Calculated properties

According to DFT (r2SCAN), CuPt-ordered GaAlAs2 (space group #160) (under uniaxial strain of +0.75% in the [0001] direction) has a mh* (harmonic average over directions) of 0.183 mₑ, an energy relative to the unstrained structure of 0.530 meV atom⁻¹ and an applied uniaxial stress (σ > 0 for tension) of 1.053 GPa.
At the revPBE level, NaLiNb2O6 (space group R3) (-0.8% biaxial strain in the (11-20) plane) shows a mh* (harmonic average over directions) of 3.211 mₑ.
At the vdW-DF-cx level, SnSiO4 (space group #5) (+3% equibiaxial strain in (100)) (remark: doubtful) shows a mh* (harmonic average over directions) of 1.713 mₑ.
According to DFT (PBEsol), Zr2TiGeO8 (space group #8) (-3.6% equibiaxial strain in (010)) (remark: doubtful) has a mh* (harmonic average over directions) of 1.593 mₑ.
At the AM05 level, Zn5Se4Te (space group I-4m2) (+1.5% shear strain between [110] and [001]) shows a mh* (harmonic average over directions) of 0.246 mₑ.
At the DFT (PBEsol) level, rock-salt AgCl (space group #225) (+0.8% equibiaxial strain in (111)) (remark: doubtful) shows a mh* (harmonic average over directions) of 0.624 mₑ.
At the GLLB-SC level, Sr2HfTiO6 (strontium hafnium titanium oxide) (space group #123) (+1% [100] uniaxial strain, lateral dimensions fixed) (remark: doubtful) shows a mh* (harmonic average over directions) of 1.667 mₑ.
According to DFT (PBE), Rb3GaP2 (rubidium gallium phosphide) (space group #15) (at the lattice parameters of K3GaP2) has a mh* (harmonic average over directions) of 1.540 mₑ.
At the DFT (r2SCAN) level, Na4MoWO8 (sodium molybdenum tungsten oxide) (space group #216) (under uniaxial strain of +2.4% in the [110] direction) (remark: doubtful) shows a mh* (harmonic average over directions) of 5.366 mₑ.
At the DFT (PBE) level, WMoO6 (tungsten molybdenum oxide) (space group #4) (-2.25% [010] uniaxial strain, lateral dimensions fixed) shows a mh* (harmonic average over directions) of 1.684 mₑ.
At the DFT (PBE) level, LuYO3 (lutetium yttrium oxide) (space group #156) shows a mh* (harmonic average over directions) of 0.838 mₑ.
According to MS2, SrCaTi2O6 (strontium calcium titanium oxide) (space group #121) (remark: doubtful) has a mh* (harmonic average over directions) of 1.914 mₑ.
At the DFT (PBEsol) level, a sheet of Ga4SeS3 (+1.6% uniaxial strain in its plane, at right angles to a shortest lattice vector) (remark: doubtful) shows a mh* (harmonic average over directions) of 2.608 mₑ.
At the DFT (PBEsol) level, baddeleyite-type TiO2 (space group P21/c) (remark: doubtful) shows a mh* (harmonic average over directions) of 2.491 mₑ. As measured, TiO2 (anatase, I41/amd) has a hole mass of 0.8 m_e.
At the rev-vdW-DF2 level, Ge4SeS3 (space group Pm) shows a mh* (harmonic average over directions) of 0.469 mₑ.
According to rSCAN, Sc2O2S (space group #139) has a mh* (harmonic average over directions) of 0.638 mₑ.
At the PBE+D3 level, AlGa3O6 (aluminum gallium oxide) (space group #146) (under biaxial strain of +2% in the (0001) plane, other dimensions fixed) shows a mh* (harmonic average over directions) of 1.694 mₑ, an energy relative to the unstrained structure of 12.58 meV atom⁻¹ and a mean in-plane stress (negative in compression) of 9.963 GPa.
According to DFT (PBEsol), Ge2Si3 (space group #12) (under biaxial strain of +2% in the (001) plane, other dimensions fixed) has a mh* (harmonic average over directions) of 0.160 mₑ, an energy relative to the unstrained structure of 10.28 meV atom⁻¹ and a mean in-plane stress (negative in compression) of 3.748 GPa.
According to DFT (r2SCAN), Mg7ZnO8 (space group P2/m) (+3.6% shear strain between [100] and [010]) (remark: doubtful) has a mh* (harmonic average over directions) of 2.311 mₑ.
According to DFT-LDA, BaPbW2O8 (barium lead tungsten oxide) (space group #82) has a mh* (harmonic average over directions) of 2.574 mₑ.
According to DFT (PBE), MgCd2Zn5S8 (space group P3m1) has a mh* (harmonic average over directions) of 0.574 mₑ.
At the DFT (PBEsol) level, GaAl3P3As (space group #160) (under uniaxial strain of +1% in the [0001] direction) shows a mh* (harmonic average over directions) of 0.293 mₑ, an energy relative to the unstrained structure of 0.906 meV atom⁻¹ and an applied uniaxial stress (σ > 0 for tension) of 1.437 GPa.
According to DFT (PBEsol), Sr2ZrSnO6 (strontium zirconium tin oxide) (space group #87) (-0.75% equibiaxial strain in (100)) (remark: doubtful) has a mh* (harmonic average over directions) of 2.342 mₑ.
According to PBEsol+D3, KRbInLiCl6 (space group #216) (remark: doubtful) has a mh* (harmonic average over directions) of 1.342 mₑ.